Relaxed structures from a DFT study of the reaction InCH3(g) → InCH3* (adsorption of a growth species) on clean InAs(110)

They can include metastable forms and reference structures, such as a clean host or a free molecule. Learned potentials proposed many of the starting structures, and made any amorphous part.

A slab (As30CH15In31), relaxed in r2SCAN+rVV10 with the first 24 atoms held:
77
Lattice="12.9031 0 0 0 12.1652 0 0 0 27.5" pbc="T T F"
H 0 1.01 6
H 4.301 1.01 6
H 8.602 1.01 6
H 0 7.093 6
H 4.301 7.093 6
H 8.602 7.093 6
H 2.151 3.679 6.18
H 6.452 3.679 6.18
H 10.753 3.679 6.18
H 2.151 9.761 6.18
H 6.452 9.761 6.18
H 10.753 9.761 6.18
In 0 0 7.429
In 4.301 0 7.429
In 8.602 0 7.429
As 2.151 4.562 7.429
As 6.452 4.562 7.429
As 10.753 4.562 7.429
In 0 6.083 7.429
In 4.301 6.083 7.429
In 8.602 6.083 7.429
As 2.151 10.645 7.429
As 6.452 10.645 7.429
As 10.753 10.645 7.429
In 2.168 2.948 9.536
In 10.735 2.948 9.536
In 6.451 2.962 9.546
In 2.152 9.023 9.526
In 6.451 9.042 9.545
In 10.751 9.023 9.526
As 0 1.45 9.587
As 4.312 1.425 9.609
As 8.59 1.425 9.609
As 0 7.503 9.595
As 4.309 7.502 9.617
As 8.594 7.502 9.617
As 2.172 4.41 11.732
As 10.73 4.411 11.733
In 0 5.901 11.661
In 4.313 5.952 11.733
In 8.589 5.953 11.733
As 2.153 10.549 11.691
As 6.451 10.54 11.739
As 10.749 10.549 11.691
In 0 12.079 11.691
In 4.3 12.08 11.745
In 8.603 12.08 11.745
As 6.451 4.39 11.774
As 0 7.436 13.746
As 0 1.514 13.818
In 2.095 8.99 13.832
In 10.808 8.99 13.831
As 4.241 1.419 13.934
As 8.661 1.419 13.934
As 4.289 7.509 13.87
As 8.614 7.51 13.871
In 6.451 9.01 13.918
In 6.451 2.902 14.02
In 2.124 3.077 14.054
In 10.778 3.077 14.053
In 0 11.705 15.461
In 4.282 5.546 15.604
In 8.621 5.547 15.604
In 4.323 11.56 15.584
In 8.58 11.56 15.584
In 0 6.048 15.994
As 2.06 10.284 16.179
As 10.842 10.284 16.178
As 6.451 4.268 16.293
As 2.082 4.388 16.337
As 10.821 4.388 16.337
As 6.451 10.232 16.302
In 12.901 8.477 17.543
H 0.007 10.661 19.203
C 12.897 9.592 19.41
H 0.877 9.325 19.991
H 11.999 9.343 19.976

A slab (As30CH15In31), relaxed in r2SCAN+rVV10 with the first 24 atoms held:
77
Lattice="12.9031 0 0 0 12.1652 0 0 0 27.5" pbc="T T F"
H 0 1.01 6
H 4.301 1.01 6
H 8.602 1.01 6
H 0 7.093 6
H 4.301 7.093 6
H 8.602 7.093 6
H 2.151 3.679 6.18
H 6.452 3.679 6.18
H 10.753 3.679 6.18
H 2.151 9.761 6.18
H 6.452 9.761 6.18
H 10.753 9.761 6.18
In 0 0 7.429
In 4.301 0 7.429
In 8.602 0 7.429
As 2.151 4.562 7.429
As 6.452 4.562 7.429
As 10.753 4.562 7.429
In 0 6.083 7.429
In 4.301 6.083 7.429
In 8.602 6.083 7.429
As 2.151 10.645 7.429
As 6.452 10.645 7.429
As 10.753 10.645 7.429
In 2.148 2.94 9.525
In 6.453 2.94 9.525
In 10.752 2.96 9.545
In 2.132 9.03 9.536
In 6.47 9.03 9.536
In 10.752 9.045 9.546
As 4.301 1.42 9.595
As 8.61 1.419 9.618
As 12.894 1.419 9.617
As 4.301 7.533 9.587
As 8.614 7.508 9.609
As 12.891 7.508 9.609
As 2.147 4.468 11.688
As 6.454 4.468 11.689
As 10.752 4.459 11.739
In 0 5.999 11.746
In 4.301 5.998 11.692
In 8.601 5.999 11.747
As 2.127 10.492 11.733
As 6.473 10.492 11.733
In 4.3 11.981 11.66
In 8.615 12.035 11.733
In 12.889 12.034 11.733
As 10.752 10.471 11.774
As 4.3 1.352 13.744
In 2.205 2.906 13.824
In 6.395 2.906 13.825
As 4.3 7.598 13.819
As 0.011 1.427 13.87
As 8.589 1.427 13.87
In 10.752 2.927 13.917
As 0.059 7.502 13.936
As 8.541 7.502 13.937
In 10.752 8.985 14.023
In 2.175 9.162 14.056
In 6.425 9.161 14.056
In 4.299 5.625 15.464
In 8.621 5.476 15.586
In 12.88 5.477 15.585
In 0.019 11.631 15.605
In 8.581 11.631 15.605
In 4.3 12.137 15.997
As 2.241 4.199 16.172
As 6.357 4.198 16.173
As 10.751 4.148 16.303
As 10.752 10.353 16.294
As 2.219 10.473 16.339
As 6.381 10.473 16.339
In 4.299 2.404 17.546
C 4.294 3.502 19.428
H 3.38 4.089 19.502
H 5.158 4.163 19.465
H 4.341 2.797 20.259

A slab (As30CH15In31), relaxed in r2SCAN+rVV10 with the first 24 atoms held:
77
Lattice="12.9031 0 0 0 12.1652 0 0 0 27.5" pbc="T T F"
H 0 1.01 6
H 4.301 1.01 6
H 8.602 1.01 6
H 0 7.093 6
H 4.301 7.093 6
H 8.602 7.093 6
H 2.151 3.679 6.18
H 6.452 3.679 6.18
H 10.753 3.679 6.18
H 2.151 9.761 6.18
H 6.452 9.761 6.18
H 10.753 9.761 6.18
In 0 0 7.429
In 4.301 0 7.429
In 8.602 0 7.429
As 2.151 4.562 7.429
As 6.452 4.562 7.429
As 10.753 4.562 7.429
In 0 6.083 7.429
In 4.301 6.083 7.429
In 8.602 6.083 7.429
As 2.151 10.645 7.429
As 6.452 10.645 7.429
As 10.753 10.645 7.429
In 2.158 2.95 9.536
In 10.739 2.949 9.539
In 6.45 2.96 9.543
In 2.151 9.021 9.52
In 6.458 9.036 9.541
In 10.754 9.029 9.534
As 4.308 1.429 9.603
As 8.593 1.426 9.606
As 12.9 1.44 9.597
As -0.001 7.504 9.599
As 4.308 7.505 9.616
As 8.602 7.502 9.614
As 2.151 4.42 11.727
As 10.735 4.412 11.741
In 12.886 5.927 11.687
In 4.298 5.958 11.733
In 8.592 5.954 11.729
As 6.471 10.523 11.737
As 10.75 10.527 11.719
As 2.156 10.562 11.672
In 4.328 12.063 11.722
In 8.616 12.08 11.74
In 12.888 12.074 11.712
As 6.443 4.414 11.752
As 12.878 7.456 13.79
In 2.09 9.001 13.794
As 4.282 1.419 13.885
As 0.001 1.457 13.868
As 8.652 1.465 13.895
As 4.278 7.502 13.885
As 8.599 7.505 13.869
In 6.439 9.016 13.939
In 10.767 9.014 13.913
In 6.46 2.939 13.991
In 2.145 3.011 13.994
In 10.801 3.062 14.052
In 8.584 11.617 15.538
In 12.768 11.631 15.518
In 4.327 5.52 15.608
In 8.649 5.56 15.61
In 4.351 11.587 15.551
In 0.055 5.924 15.947
As 2.075 10.354 16.124
As 2.154 4.274 16.284
As 6.494 4.255 16.297
As 6.463 10.284 16.29
As 10.704 10.275 16.27
As 10.841 4.376 16.357
In 1.692 7.807 17.339
H 4.453 7.912 17.569
C 3.667 7.68 18.294
H 3.841 6.699 18.737
H 3.717 8.442 19.075

A slab (As30CH15In31), relaxed in r2SCAN+rVV10 with the first 24 atoms held:
77
Lattice="12.9031 0 0 0 12.1652 0 0 0 27.5" pbc="T T F"
H 0 1.01 6
H 4.301 1.01 6
H 8.602 1.01 6
H 0 7.093 6
H 4.301 7.093 6
H 8.602 7.093 6
H 2.151 3.679 6.18
H 6.452 3.679 6.18
H 10.753 3.679 6.18
H 2.151 9.761 6.18
H 6.452 9.761 6.18
H 10.753 9.761 6.18
In 0 0 7.429
In 4.301 0 7.429
In 8.602 0 7.429
As 2.151 4.562 7.429
As 6.452 4.562 7.429
As 10.753 4.562 7.429
In 0 6.083 7.429
In 4.301 6.083 7.429
In 8.602 6.083 7.429
As 2.151 10.645 7.429
As 6.452 10.645 7.429
As 10.753 10.645 7.429
In 2.144 2.95 9.536
In 6.465 2.949 9.538
In 10.754 2.96 9.542
In 2.151 9.02 9.519
In 6.451 9.029 9.534
In 10.747 9.036 9.541
As 4.305 1.44 9.597
As 8.612 1.426 9.606
As 12.896 1.429 9.604
As 4.302 7.504 9.598
As 8.602 7.502 9.614
As 12.897 7.505 9.617
As 2.15 4.419 11.728
As 6.469 4.411 11.741
In 4.319 5.926 11.685
In 0.003 5.958 11.734
In 8.612 5.953 11.728
As 6.455 10.529 11.718
As 10.733 10.524 11.737
As 2.145 10.562 11.671
In 4.316 12.075 11.712
In 8.589 12.081 11.74
In 12.877 12.063 11.722
As 10.762 4.413 11.753
As 4.328 7.458 13.785
In 2.212 9.001 13.792
As 0.019 1.417 13.887
As 4.299 1.457 13.87
As 8.551 1.465 13.896
As 0.023 7.503 13.886
As 8.605 7.505 13.868
In 6.438 9.015 13.911
In 10.763 9.016 13.938
In 10.744 2.937 13.991
In 2.155 3.011 13.996
In 6.402 3.062 14.053
In 4.435 11.63 15.519
In 8.619 11.617 15.539
In 12.874 5.518 15.604
In 8.555 5.56 15.61
In 12.852 11.582 15.552
In 4.248 5.931 15.944
As 2.226 10.35 16.123
As 2.149 4.281 16.282
As 10.709 4.254 16.297
As 6.499 10.273 16.27
As 10.738 10.282 16.29
As 6.361 4.378 16.356
In 2.616 7.806 17.346
H 12.775 7.998 17.676
C 0.671 7.696 18.358
H 0.476 6.696 18.749
H 0.682 8.407 19.186

A slab (As30CH15In31), relaxed in r2SCAN+rVV10 with the first 24 atoms held:
77
Lattice="12.9031 0 0 0 12.1652 0 0 0 27.5" pbc="T T F"
H 0 1.01 6
H 4.301 1.01 6
H 8.602 1.01 6
H 0 7.093 6
H 4.301 7.093 6
H 8.602 7.093 6
H 2.151 3.679 6.18
H 6.452 3.679 6.18
H 10.753 3.679 6.18
H 2.151 9.761 6.18
H 6.452 9.761 6.18
H 10.753 9.761 6.18
In 0 0 7.429
In 4.301 0 7.429
In 8.602 0 7.429
As 2.151 4.562 7.429
As 6.452 4.562 7.429
As 10.753 4.562 7.429
In 0 6.083 7.429
In 4.301 6.083 7.429
In 8.602 6.083 7.429
As 2.151 10.645 7.429
As 6.452 10.645 7.429
As 10.753 10.645 7.429
In 6.434 2.948 9.536
In 10.771 2.948 9.536
In 2.151 2.963 9.547
In 2.151 9.042 9.545
In 6.45 9.023 9.527
In 10.755 9.023 9.526
As 0.012 1.425 9.609
As 4.29 1.425 9.609
As 8.602 1.45 9.587
As 0.009 7.502 9.617
As 4.293 7.502 9.617
As 8.602 7.503 9.594
As 6.43 4.409 11.733
As 10.775 4.41 11.732
In 8.602 5.899 11.66
In 0.013 5.952 11.733
In 4.289 5.953 11.733
As 2.152 10.541 11.738
As 6.449 10.549 11.692
As 10.756 10.55 11.691
In 0 12.08 11.745
In 4.304 12.081 11.746
In 8.602 12.079 11.692
As 2.151 4.39 11.774
As 8.603 7.434 13.744
As 8.603 1.515 13.819
In 6.509 8.989 13.832
In 10.697 8.989 13.83
As 4.362 1.419 13.936
As 12.845 1.418 13.934
As 4.314 7.51 13.87
As 12.892 7.51 13.87
In 2.151 9.01 13.916
In 2.152 2.901 14.022
In 6.478 3.078 14.056
In 10.728 3.077 14.054
In 8.6 11.706 15.46
In 4.321 5.548 15.604
In 12.887 5.547 15.603
In 0.025 11.56 15.585
In 4.281 11.558 15.585
In 8.606 6.05 15.994
As 6.544 10.281 16.181
As 10.661 10.286 16.175
As 2.152 4.269 16.293
As 6.522 4.391 16.338
As 10.687 4.388 16.336
As 2.152 10.23 16.301
In 8.624 8.479 17.541
H 8.5 10.635 19.238
C 8.64 9.57 19.421
H 9.598 9.409 19.916
H 7.835 9.202 20.058
